{"compound": "Nb4O5", "space_group": "P42/nmc", "system": "(001) surface, 7.2 Å film", "method": "HSE06", "mean density of states in a window of roughly ±0.2 eV centred on EF [states/eV per atom]": 0.124}
{"compound": "PdTeI2", "space_group": "P21/m", "system": "sheet, 2 layers", "method": "TM", "E_vac − E_CBM [eV]": 5.4}
{"compound": "O4SiTi", "space_group": "I41md, no. 109", "method": "PBEsol", "enthalpy of formation [eV/atom]": -2.9}
{"compound": "Hf3Se9TeTi2", "space_group": "P3m1, no. 156", "system": "vanadium incorporated on the hafnium sublattice (site 1 of 3), 1 in 9", "method": "HSE06+D3(BJ)", "net spin magnetic moment per cell [μB]": 1.881, "maximum site-projected spin moment [μB]": 1.848}
{"compound": "Au2MgY", "space_group": "P4/mmm, no. 123", "system": "(110) face, 4.8 Å film", "method": "HSE06", "remark": "doubtful: it includes the strain energy of another functional's geometry", "surface energy γ [J/m^2]": 0.9}
{"compound": "GaIn7S2Se6", "space_group": "P3m1, no. 156", "system": "neutral V_S (site 2 of 2), 48-atom cell, from the pure elements", "method": "r2SCAN+D3(BJ)", "formation energy [eV]": 2.9}
{"compound": "AlCuGaTi6", "space_group": "P-6, no. 174", "method": "PBEsol", "computed energy gap [eV]": 0.0}
{"compound": "In2La6N", "system": "(111)-cut slab, about 12 Å thick (on the ordered crystal's own axes)", "method": "r2SCAN", "electron work function [eV]": 3.0}
{"compound": "Al2As3B", "space_group": "Imm2, no. 44", "system": "(010) face, 22.8 Å film", "method": "optPBE-vdW", "E_vac − E_VBM [eV]": 4.8}
{"compound": "CGa2Mo2", "space_group": "P63/mmc, no. 194", "system": "Sn_Ga, 1 in 16", "method": "PBEsol", "substitution energy [eV]": 0.2}
{"compound": "PtRhScY", "space_group": "P4mm, no. 99", "method": "r2SCAN", "average volume per atom [Å^3/atom]": 19}
{"compound": "Br3Gd5O10Se2", "space_group": "C2/m, no. 12", "system": "Sb_Se, 1 in 4", "method": "TASK", "net spin magnetic moment per cell [μB]": 71, "maximum site-projected spin moment [μB]": 6.752}
{"compound": "AlGaSb2", "space_group": "C222, no. 21", "method": "optPBE-vdW", "mean density of states in a window of roughly ±0.4 eV centred on EF [states/eV per atom]": 0.360}
{"compound": "BeCd4SSe4", "space_group": "R3m, no. 160", "system": "(11-20) face, 4.1 Å film", "method": "PBEsol", "computed energy gap [eV]": 2.2}
{"compound": "Sc2Te3", "space_group": "R-3c, no. 167", "system": "(0001) face, 13.2 Å film", "method": "r2SCAN", "E_vac − E_VBM [eV]": 5.8}
{"compound": "AlSc2Si2", "space_group": "P4/mbm, no. 127", "system": "(100) face, 19.6 Å film", "method": "BLYP", "mean density of states in a window of roughly ±0.2 eV centred on EF [states/eV per atom]": 0.465}